Compound & Space group & Case & Method & Remark & Result \\
\hline
YSc$_3$Al$_4$Si$_4$ & Cm & - & PBEsol & - & lowest optical phonon at the zone centre (negative if imaginary) 141.7 cm⁻¹ \\
Rb$_3$K$_3$OSe$_2$ & Fmm2 & in the Rb$_3$K$_3$OTe$_2$ lattice & PBEsol & - & lowest optical phonon at the zone centre (negative if imaginary) -46.94 cm⁻¹ \\
CsAu$_2$Cl$_2$I & P2$_1$/m & - & HSE06 & - & lowest optical phonon at the zone centre (negative if imaginary) -54.10 cm⁻¹ \\
Ni$_2$PtMn & P4/mmm & in the Ni$_2$PtPd lattice & PBEsol & - & lowest optical phonon at the zone centre (negative if imaginary) 139.1 cm⁻¹ \\
Sn$_5$S$_2$Se$_2$Te & R3m & - & r2SCAN & - & lowest optical phonon at the zone centre (negative if imaginary) 30.12 cm⁻¹ \\
BaZnSi & P-6m2 & - & optB88-vdW & - & lowest optical phonon at the zone centre (negative if imaginary) 97.32 cm⁻¹ \\
MgHg$_3$S$_2$Se$_2$ & R3m & - & SG4 & - & lowest optical phonon at the zone centre (negative if imaginary) 19.42 cm⁻¹ \\
beta-lithium antimonide & - & under +2.4% shear between [110] and [001] & AM05 & - & lowest optical phonon at the zone centre (negative if imaginary) 176.7 cm⁻¹ \\
hexagonal Ti2RuAgAl2 & P-6m2, No. 187 & - & PET-OMAD-S (machine-learned potential) & - & lowest optical phonon at the zone centre (negative if imaginary) -71.62 cm⁻¹ \\
PtZnF6 & R-3 & on the lattice of PtHgF6 & r2SCAN & - & lowest optical phonon at the zone centre (negative if imaginary) 91.47 cm⁻¹; mean electronic relative permittivity 2.881; long-wavelength refractive index (mean over directions) 1.697 \\
Ba$_3$SrHf$_4$O$_{12}$ & Amm2 & +3.6% biaxial strain parallel to (001), zero out-of-plane strain & r2SCAN & doubtful & lowest optical phonon at the zone centre (negative if imaginary) -47.37 cm⁻¹; mean electronic relative permittivity 4.250; long-wavelength refractive index (mean over directions) 2.062 \\
W4MoC4 & I4/m & on the lattice of Ta4MoC4 & r2SCAN & - & lowest optical phonon at the zone centre (negative if imaginary) 15.50 cm⁻¹ \\